Formula & Space group & System & Theory & Density of states N(E) averaged over approximately E$_F$ ± 0.4 eV [states/eV per atom] \\
\hline
MgRhSi$_2$ & Cmcm & - & DFT (r2SCAN) & 0.251 \\
TiNbW2Al12 & Pmmm & neutral W-on-Al antisite (site 1 of 6), 32-atom cell & optB88-vdW & 0.349 \\
BaMg$_9$Al$_3$ & C2/m & - & hybrid DFT (HSE06) & 0.358 \\
WCrMn$_4$ & F$\bar{4}$3m & substitutional Sb impurity at the Cr site, 1/4 substitution & HISS & 0.584 \\